Relaxed structures from a DFT study of these cases:
- H in place of one Si atom in the top plane of the Si-terminated tetragonal MoSi2(112) surface; H sits at the side of the vacancy
- H in place of one Si atom 0.5 Å below the Si-terminated tetragonal MoSi2(112) surface; H sits at the side of the vacancy
- H in place of one Si atom 2.5 Å below the Si-terminated tetragonal MoSi2(112) surface; H sits at the side of the vacancy
- H in place of one Si atom 4.4 Å below the Si-terminated tetragonal MoSi2(112) surface; H sits at the side of the vacancy

They can include metastable forms, forms that only their symmetry keeps from distorting, and reference structures, such as a clean host or a free molecule. Many lattices were held, and may come from another functional. Learned potentials proposed many of the starting structures, and made any amorphous part.

A slab (1 H, 20 Mo and 47 Si atoms), relaxed in rev-vdW-DF2 with the first 20 atoms held:
68
Lattice="9.0932 0 0 -4.5466 9.0856 0 0 0 24" pbc="T T F"
Si 2.273 3.452 5.5
Si 6.82 3.452 5.5
Si -2.273 7.995 5.5
Si 2.273 7.995 5.5
Si 0 2.289 6.172
Si 4.546 2.289 6.172
Si 0 6.832 6.172
Si 4.546 6.832 6.172
Mo 2.273 1.168 6.82
Mo 6.82 1.168 6.82
Mo -2.273 5.711 6.82
Mo 2.273 5.711 6.82
Si 0 0.047 7.468
Si 4.546 0.047 7.468
Si 0 4.59 7.468
Si 4.546 4.59 7.468
Si 2.273 3.426 8.141
Si 6.82 3.426 8.141
Si -2.273 7.969 8.141
Si 2.273 7.969 8.141
Mo 0.001 2.294 8.788
Mo 4.546 2.294 8.789
Mo -0.001 6.835 8.787
Mo 4.549 6.834 8.786
Si 2.274 1.164 9.405
Si 6.819 1.162 9.405
Si -2.273 5.703 9.402
Si 2.273 5.7 9.403
Si 0.002 0.009 10.096
Si 4.55 0.011 10.098
Si 0.003 4.548 10.105
Si 4.544 4.546 10.099
Mo 6.821 3.418 10.738
Mo -2.272 7.97 10.741
Mo 2.276 7.961 10.731
Mo 2.272 3.416 10.76
Si 0.003 2.306 11.441
Si 0 6.843 11.432
Si 4.545 6.838 11.426
Si 4.535 2.308 11.452
Si 2.278 1.143 12.074
Si 6.822 1.135 12.073
Si -2.266 5.687 12.074
Si 2.267 5.66 12.069
Mo -0.004 0.007 12.702
Mo 4.561 0.007 12.701
Mo -0.011 4.56 12.712
Mo 4.554 4.574 12.699
Si 6.768 3.383 13.284
Si 2.273 7.926 13.276
Si -2.267 7.951 13.315
Si 2.296 3.398 13.44
Si 0.06 2.278 14.172
Si 0.009 6.814 14.16
Si 4.582 6.82 14.171
Si 4.523 2.289 14.312
Mo 2.28 1.05 14.584
Mo 6.831 1.094 14.622
Mo -2.26 5.666 14.62
Mo 2.284 5.69 14.618
Si 0.042 0.022 15.288
Si 4.581 0.008 15.295
Si 4.68 4.468 15.283
Si 0.147 4.594 15.353
Si 7.255 3.31 15.692
Si 2.389 7.886 15.725
Si -2.125 7.868 15.802
H 3.292 4.888 16.041

A slab (1 H, 20 Mo and 47 Si atoms), relaxed in rev-vdW-DF2 with the first 20 atoms held:
68
Lattice="9.0932 0 0 -4.5466 9.0856 0 0 0 24" pbc="T T F"
Si 2.273 3.452 5.5
Si 6.82 3.452 5.5
Si -2.273 7.995 5.5
Si 2.273 7.995 5.5
Si 0 2.289 6.172
Si 4.546 2.289 6.172
Si 0 6.832 6.172
Si 4.546 6.832 6.172
Mo 2.273 1.168 6.82
Mo 6.82 1.168 6.82
Mo -2.273 5.711 6.82
Mo 2.273 5.711 6.82
Si 0 0.047 7.468
Si 4.546 0.047 7.468
Si 0 4.59 7.468
Si 4.546 4.59 7.468
Si 2.273 3.426 8.141
Si 6.82 3.426 8.141
Si -2.273 7.969 8.141
Si 2.273 7.969 8.141
Mo 0.002 2.294 8.789
Mo 4.545 2.293 8.788
Mo 0 6.834 8.783
Mo 4.547 6.834 8.784
Si 2.273 1.164 9.405
Si 6.82 1.159 9.403
Si -2.274 5.703 9.4
Si 2.273 5.701 9.405
Si 0.002 0.008 10.101
Si 4.546 0.007 10.101
Si 0.004 4.549 10.105
Si 4.544 4.549 10.107
Mo 6.816 3.415 10.733
Mo -2.273 7.966 10.73
Mo 2.273 7.964 10.728
Mo 2.276 3.419 10.758
Si 4.54 2.307 11.449
Si 0.004 6.839 11.43
Si 4.542 6.845 11.434
Si 0.008 2.306 11.452
Si 6.82 1.133 12.072
Si 2.273 1.161 12.079
Si -2.277 5.679 12.063
Si 2.277 5.669 12.076
Mo -0.005 0.011 12.707
Mo 4.551 0.007 12.709
Mo -0.013 4.564 12.693
Mo 4.556 4.565 12.709
Si 6.856 3.384 13.272
Si -2.276 7.925 13.274
Si 2.278 7.926 13.287
Si 2.254 3.412 13.452
Si 4.501 2.3 14.217
Si -0.017 6.806 14.182
Si 4.557 6.804 14.178
Si 0.026 2.323 14.295
Mo 2.278 1.074 14.607
Mo 6.818 1.108 14.62
Mo -2.274 5.652 14.613
Mo 2.266 5.705 14.618
Si -0.009 0.036 15.283
Si 4.539 0.039 15.294
Si 0.045 4.578 15.35
Si 4.426 4.58 15.368
Si 6.547 3.349 15.678
Si -2.286 7.866 15.713
Si 2.225 7.893 15.743
H 2.276 2.187 15.946

A slab (1 H, 20 Mo and 47 Si atoms), relaxed in rev-vdW-DF2 with the first 20 atoms held:
68
Lattice="9.0932 0 0 -4.5466 9.0856 0 0 0 24" pbc="T T F"
Si 2.273 3.452 5.5
Si 6.82 3.452 5.5
Si -2.273 7.995 5.5
Si 2.273 7.995 5.5
Si 0 2.289 6.172
Si 4.546 2.289 6.172
Si 0 6.832 6.172
Si 4.546 6.832 6.172
Mo 2.273 1.168 6.82
Mo 6.82 1.168 6.82
Mo -2.273 5.711 6.82
Mo 2.273 5.711 6.82
Si 0 0.047 7.468
Si 4.546 0.047 7.468
Si 0 4.59 7.468
Si 4.546 4.59 7.468
Si 2.273 3.426 8.141
Si 6.82 3.426 8.141
Si -2.273 7.969 8.141
Si 2.273 7.969 8.141
Mo 0 2.297 8.788
Mo 4.547 2.293 8.791
Mo 0 6.837 8.789
Mo 4.547 6.837 8.789
Si 2.274 1.16 9.4
Si 6.818 1.16 9.403
Si -2.27 5.704 9.404
Si 2.271 5.705 9.405
Si -0.001 0.006 10.095
Si 4.547 0.003 10.101
Si 4.549 4.547 10.096
Si 0 4.563 10.132
Mo 2.279 3.418 10.743
Mo 6.813 3.418 10.748
Mo -2.279 7.967 10.739
Mo 2.277 7.968 10.74
Si 0 2.299 11.403
Si 4.548 2.304 11.429
Si 0.005 6.844 11.449
Si 4.55 6.84 11.427
Si 2.276 1.14 12.071
Si 6.809 1.15 12.082
Si -2.269 5.682 12.067
Si 2.274 5.684 12.074
Mo -0.01 0.024 12.706
Mo 4.543 0.009 12.723
Mo 0 4.559 12.697
Mo 4.55 4.566 12.72
Si 2.271 3.424 13.3
Si 6.861 3.424 13.335
Si -2.257 7.931 13.288
Si 2.285 7.94 13.287
Si -0.026 2.252 14.063
Si 4.508 2.289 14.169
Si -0.032 6.716 14.215
Si 4.519 6.819 14.199
Mo 2.251 1.122 14.626
Mo 6.811 1.116 14.646
Mo -2.338 5.643 14.622
Mo 2.327 5.641 14.631
Si 4.461 0.048 15.308
Si 9.014 0.044 15.303
Si 4.481 4.537 15.336
Si 1.976 3.392 15.692
Si 1.949 7.842 15.72
Si -2.564 7.873 15.728
Si 6.514 3.33 15.76
H -1.501 4.62 15.998

A slab (1 H, 20 Mo and 47 Si atoms), relaxed in rev-vdW-DF2 with the first 20 atoms held:
68
Lattice="9.0932 0 0 -4.5466 9.0856 0 0 0 24" pbc="T T F"
Si 2.273 3.452 5.5
Si 6.82 3.452 5.5
Si -2.273 7.995 5.5
Si 2.273 7.995 5.5
Si 0 2.289 6.172
Si 4.546 2.289 6.172
Si 0 6.832 6.172
Si 4.546 6.832 6.172
Mo 2.273 1.168 6.82
Mo 6.82 1.168 6.82
Mo -2.273 5.711 6.82
Mo 2.273 5.711 6.82
Si 0 0.047 7.468
Si 4.546 0.047 7.468
Si 0 4.59 7.468
Si 4.546 4.59 7.468
Si 2.273 3.426 8.141
Si 6.82 3.426 8.141
Si -2.273 7.969 8.141
Si 2.273 7.969 8.141
Mo -0.003 2.292 8.785
Mo 4.549 2.295 8.783
Mo 0.002 6.835 8.783
Mo 4.544 6.837 8.787
Si 2.275 1.158 9.411
Si 6.818 1.161 9.405
Si -2.278 5.703 9.408
Si 2.274 5.703 9.404
Si 0.003 0.005 10.111
Si 4.544 0.01 10.1
Si -0.01 4.544 10.093
Si 4.543 4.558 10.104
Mo 2.264 3.413 10.733
Mo 6.811 3.428 10.745
Mo -2.268 7.963 10.726
Mo 2.272 7.959 10.736
Si -0.001 2.293 11.429
Si 4.531 2.29 11.423
Si 0.014 6.831 11.412
Si 4.587 6.866 11.461
Si 2.248 1.098 12.111
Si 6.82 1.133 12.076
Si -2.292 5.723 12.122
Si 2.269 5.682 12.066
H -1.571 8.031 12.447
Mo 4.543 0.023 12.711
Mo 9.061 0.031 12.721
Mo -0.003 4.558 12.697
Mo 4.516 4.551 12.7
Si 2.266 3.403 13.286
Si 6.806 3.386 13.29
Si 2.277 7.941 13.296
Si 4.511 6.777 14.144
Si -0.04 2.298 14.173
Si 4.527 2.294 14.165
Si -0.095 6.816 14.164
Mo 6.8 1.109 14.63
Mo 2.264 1.196 14.642
Mo -2.303 5.533 14.624
Mo 2.242 5.665 14.624
Si -2.485 7.899 14.809
Si -0.046 0.108 15.344
Si 4.428 0.085 15.335
Si 4.452 4.549 15.302
Si -0.076 4.576 15.309
Si 1.902 7.866 15.717
Si 6.561 3.306 15.778
Si 2 3.372 15.773

A slab (1 H, 20 Mo and 47 Si atoms), relaxed in rev-vdW-DF2 with the first 20 atoms held:
68
Lattice="9.0932 0 0 -4.5466 9.0856 0 0 0 24" pbc="T T F"
Si 2.273 3.452 5.5
Si 6.82 3.452 5.5
Si -2.273 7.995 5.5
Si 2.273 7.995 5.5
Si 0 2.289 6.172
Si 4.546 2.289 6.172
Si 0 6.832 6.172
Si 4.546 6.832 6.172
Mo 2.273 1.168 6.82
Mo 6.82 1.168 6.82
Mo -2.273 5.711 6.82
Mo 2.273 5.711 6.82
Si 0 0.047 7.468
Si 4.546 0.047 7.468
Si 0 4.59 7.468
Si 4.546 4.59 7.468
Si 2.273 3.426 8.141
Si 6.82 3.426 8.141
Si -2.273 7.969 8.141
Si 2.273 7.969 8.141
Mo -0.003 2.293 8.788
Mo 4.552 2.292 8.789
Mo 0.001 6.836 8.791
Mo 4.546 6.835 8.791
Si 2.273 1.161 9.405
Si 6.819 1.16 9.402
Si -2.269 5.704 9.405
Si 2.268 5.701 9.403
Si 0.002 0.013 10.097
Si 4.543 0.006 10.107
Si 4.552 4.536 10.088
Si 0.003 4.551 10.101
Mo 2.276 3.418 10.735
Mo 6.823 3.425 10.745
Mo -2.266 7.965 10.738
Mo 2.269 7.961 10.738
Si 0.011 2.292 11.434
Si 4.548 2.301 11.446
Si 4.487 6.799 11.393
Si -0.014 6.851 11.457
Si 2.298 1.138 12.088
Si 6.816 1.139 12.073
Si -2.257 5.677 12.082
Si 2.257 5.672 12.087
H -3.234 7.839 12.348
Mo -0.002 0.02 12.699
Mo 4.553 0.012 12.716
Mo 0.014 4.546 12.705
Mo 4.54 4.563 12.696
Si 2.291 3.388 13.306
Si 6.826 3.401 13.313
Si 2.318 7.931 13.292
Si -2.159 7.959 13.783
Si -0.018 2.268 14.198
Si 4.559 2.27 14.195
Si 0.009 6.804 14.216
Si 4.567 6.841 14.34
Mo 6.83 1.107 14.613
Mo 2.277 1.171 14.636
Mo -2.264 5.578 14.59
Mo 2.28 5.641 14.638
Si 0.061 0.01 15.349
Si -0.037 4.542 15.303
Si 4.53 4.534 15.286
Si 4.454 0.034 15.37
Si 2.047 7.892 15.716
Si 6.711 3.311 15.803
Si 2.122 3.358 15.791

A slab (1 H, 20 Mo and 47 Si atoms), relaxed in rev-vdW-DF2 with the first 20 atoms held:
68
Lattice="9.0932 0 0 -4.5466 9.0856 0 0 0 24" pbc="T T F"
Si 2.273 3.452 5.5
Si 6.82 3.452 5.5
Si -2.273 7.995 5.5
Si 2.273 7.995 5.5
Si 0 2.289 6.172
Si 4.546 2.289 6.172
Si 0 6.832 6.172
Si 4.546 6.832 6.172
Mo 2.273 1.168 6.82
Mo 6.82 1.168 6.82
Mo -2.273 5.711 6.82
Mo 2.273 5.711 6.82
Si 0 0.047 7.468
Si 4.546 0.047 7.468
Si 0 4.59 7.468
Si 4.546 4.59 7.468
Si 2.273 3.426 8.141
Si 6.82 3.426 8.141
Si -2.273 7.969 8.141
Si 2.273 7.969 8.141
Mo 0 2.303 8.699
Mo 4.547 2.283 8.762
Mo 0 6.829 8.785
Mo 4.546 6.844 8.778
Si 2.231 1.187 9.431
Si 6.863 1.187 9.431
Si -2.257 5.695 9.402
Si 2.257 5.694 9.403
Si 4.548 0.01 10.089
Si 0.001 0.055 10.113
Si 4.546 4.549 10.093
Si 0 4.416 10.162
Mo 2.335 3.445 10.714
Mo 6.756 3.446 10.717
Mo -2.278 7.965 10.734
Mo 2.277 7.964 10.734
Si 4.549 2.293 11.424
Si 0.004 6.825 11.4
Si 4.549 6.836 11.408
H 0.026 1.487 11.77
Si 2.226 1.159 12.047
Si 6.866 1.16 12.047
Si -2.278 5.678 12.061
Si 2.275 5.678 12.062
Mo 4.544 0.016 12.705
Mo 4.542 4.551 12.735
Mo 4.545 9.075 12.722
Mo -0.001 4.61 12.757
Si 2.231 3.383 13.236
Si 6.883 3.384 13.236
Si -2.256 7.941 13.275
Si 2.28 7.941 13.275
Si -0.024 2.272 14.072
Si 4.516 2.273 14.137
Si -0.026 6.8 14.133
Si 4.519 6.805 14.177
Mo 2.268 1.096 14.619
Mo 6.811 1.097 14.615
Mo -2.283 5.646 14.63
Mo 2.27 5.643 14.631
Si 4.477 0.044 15.304
Si 9.022 0.058 15.322
Si 4.474 4.58 15.332
Si -0.075 4.598 15.357
Si 1.965 3.305 15.683
Si 6.548 3.308 15.675
Si 1.973 7.849 15.711
Si -2.561 7.857 15.715

A slab (1 H, 20 Mo and 47 Si atoms), relaxed in rev-vdW-DF2 with the first 20 atoms held:
68
Lattice="9.0932 0 0 -4.5466 9.0856 0 0 0 24" pbc="T T F"
Si 2.273 3.452 5.5
Si 6.82 3.452 5.5
Si -2.273 7.995 5.5
Si 2.273 7.995 5.5
Si 0 2.289 6.172
Si 4.546 2.289 6.172
Si 0 6.832 6.172
Si 4.546 6.832 6.172
Mo 2.273 1.168 6.82
Mo 6.82 1.168 6.82
Mo -2.273 5.711 6.82
Mo 2.273 5.711 6.82
Si 0 0.047 7.468
Si 4.546 0.047 7.468
Si 0 4.59 7.468
Si 4.546 4.59 7.468
Si 2.273 3.426 8.141
Si 6.82 3.426 8.141
Si -2.273 7.969 8.141
Si 2.273 7.969 8.141
Mo 0.001 2.296 8.761
Mo 4.547 2.286 8.769
Mo -0.006 6.83 8.787
Mo 4.54 6.845 8.782
Si 2.296 1.144 9.379
Si 6.849 1.18 9.424
Si -2.274 5.701 9.4
Si 2.256 5.693 9.403
Si 4.561 0.011 10.106
Si 4.55 4.543 10.091
Si -0.016 0.077 10.172
Si -0.034 4.484 10.159
H 0.712 2.383 10.536
Mo 2.283 3.42 10.726
Mo 6.755 3.447 10.714
Mo -2.281 7.973 10.73
Mo 2.265 7.95 10.731
Si 4.544 2.285 11.43
Si -0.006 6.838 11.411
Si 4.541 6.827 11.398
Si 6.948 1.172 12.04
Si 2.176 1.159 12.068
Si -2.286 5.68 12.062
Si 2.265 5.679 12.07
Mo 4.537 0.017 12.711
Mo 4.529 4.547 12.724
Mo -0.007 4.61 12.757
Mo 4.539 9.01 12.765
Si 6.856 3.392 13.241
Si 2.249 3.391 13.253
Si -2.234 7.939 13.277
Si 2.262 7.946 13.277
Si -0.037 2.235 13.882
Si 4.507 2.271 14.137
Si 4.495 6.814 14.147
Si -0.037 6.8 14.151
Mo 2.269 1.095 14.625
Mo 6.794 1.099 14.616
Mo -2.297 5.647 14.627
Mo 2.264 5.646 14.633
Si 4.461 0.057 15.321
Si 4.457 4.589 15.326
Si 9.002 0.135 15.355
Si -0.108 4.611 15.359
Si 1.856 3.291 15.665
Si 6.533 3.31 15.671
Si 1.954 7.85 15.704
Si -2.675 7.853 15.684
